Experiment gives Bi4O3(BO3)2 (P21/c) a band gap of 3.02 eV. With r²SCAN0, we obtain for Bi4O3(BO3)2 in P21/c a calculated min. direct gap of 5.08 eV.
Calculations on xenotime TbPO₄ with B3LYP (remark: 4f levels left out) yield a calculated min. direct gap of 8.11 eV.
When SiC (F-43m) is measured, the smallest direct gap is 6.0 eV (cubic, 300 K). With HSE06+D3, we obtain for 3C-SiC in F-43m a calculated min. direct gap of 5.76 eV.
Calculations on CoP₃ skutterudite with B3LYP yield a calculated min. direct gap of 0.85 eV.